Computed values

With DFT-HSE06, we obtain for a substitutional Fe dopant (FeSn) in diamond cubic tin (3.12% Fe doping) (remark: doubtful) a spin polarisation near the Fermi level of 34.59 % and a net spin moment of the cell of 4.846 μB.

With DFT-r2SCAN, we obtain for a neutral Al vacancy (VAl) (site 2 of 6) in Ru$_{3}$NiAl$_{6}$ [Amm2] (30-atom supercell, elemental reference states) a formation energy of 2.30 eV.

With DFT-HSE06, we obtain for a Pd-for-Ge substitution (PdGe) in L12 Fe$_{3}$Ge (1/8 substitution) (remark: doubtful) a net spin moment of the cell of 70.47 μB.

Calculations on As substituting for S (site 2 of 2) in In2Ga2SSe3 [P1] (1 in 4) with r2SCAN+D3(BJ) (remark: doubtful: the moment doesn't fit the electron count, so bands are partly filled on this k-mesh) yield a net spin moment of the cell of 0.778 μB and a largest spin moment on one atom of 0.147 μB.